1. 3C-Ag: EAM (force field) G_VRH 29.87 GPa, polycrystalline Young's modulus (Hill) 81.78 GPa, elastic stiffness constant C11 124.8 GPa, elastic stiffness constant C12 93.83 GPa, elastic stiffness constant C44 46.28 GPa; vs experimental value: shear modulus = 28 GPa (approximate), Young's modulus = 80 GPa (fcc, 293 K), C11 = 122 GPa (fcc), C12 = 93.4 GPa (A1, single crystal, 298 K, adiabatic), C44 = 46.1 GPa (fcc, 298 K)
2. PbCdS2 [P-6m2], in the unit cell of PbZnS2: vdW-DF-C09 DOS within ~0.2 eV of EF 0.533 states/eV per atom
3. YAs [Fm-3m], on the lattice of YSb: DFT (PBE) average nearest-neighbor distance 3.097 angstrom, mean distance between the arsenic site and the 6 closest atoms 3.097 angstrom
4. zinc blende GaP [F-43m]: PBE+D3(BJ) calculated minimum direct energy gap 1.893 eV; vs experimental value: smallest direct gap = 2.78 eV (298 K, at zone centre)
5. Pb2SSe [P4/mmm]: DFT (PBEsol) lowest ω_opt(Γ) (< 0 if imaginary) 30.64 1/cm
6. Fe2CoMn [Cmcm]: DFT (PBE) DOS within ~0.2 eV of EF 0.995 states/eV per atom
7. IrO2 [P4_2/mnm], uniaxial strain ε = -2.4% along [100]: DFT-LDA DOS within ~0.2 eV of EF 0.500 states/eV per atom
8. KLaHfO4 [P4/nmm]: DFT (PBEsol) volume 15 A^3/atom